{"formula": "wurtzite AlN", "case": "pair made of a C-for-N substitution and a Mg-for-Al substitution", "xc": "HSE06 hybrid DFT", "remark": "shallow levels aren't counted", "lowest stable charge state q_min [e]": -2}
{"formula": "ordered Hf0.5Zr0.5O2", "sg": "Pc, #7", "case": "pair made of a Mg-for-Hf substitution and a Mg-for-Hf substitution, ordered alloy", "xc": "HSE06 hybrid DFT", "remark": "Mg_Hf–Mg_Hf(-4) can rearrange into a lower defect; Mg_Hf–Mg_Hf(-4) may not be converged; shallow levels aren't counted", "lowest stable charge state q_min [e]": -4}
{"formula": "monoclinic ZrO2", "sg": "P21/c", "case": "La on Zr's site next to Ti on Zr's site", "xc": "HSE06 hybrid DFT", "remark": "shallow levels aren't counted", "lowest stable charge state q_min [e]": -2}
{"formula": "h-BN", "case": "pair made of an Al-for-B substitution and a N vacancy", "xc": "HSE06 hybrid DFT", "remark": "Al_B–v_N(-1) has rearranged away from the named sites; shallow levels aren't counted", "lowest stable charge state q_min [e]": -1}
{"formula": "cubic Y2O3", "sg": "Ia-3, #206", "case": "pair made of a Ge-for-Y substitution and an O interstitial", "xc": "HSE06 hybrid DFT", "remark": "shallow levels aren't counted", "lowest stable charge state q_min [e]": -3}
{"formula": "theta-Al2O3", "case": "pair made of a Si-for-Al substitution and an Al vacancy", "xc": "HSE06 hybrid DFT", "remark": "shallow levels aren't counted", "lowest stable charge state q_min [e]": -2}
{"formula": "bixbyite In2O3", "sg": "Ia-3, #206", "case": "pair made of a C-for-O substitution and a C-for-O substitution", "xc": "HSE06 hybrid DFT", "remark": "a level of C_O–C_O may be missing; shallow levels aren't counted", "lowest stable charge state q_min [e]": 2}
{"formula": "InGaZnO4", "sg": "P2/m", "case": "Ga on Zn's site next to W on In's site, an ordered alloy", "xc": "HSE06 hybrid DFT", "remark": "shallow levels aren't counted", "lowest stable charge state q_min [e]": 2}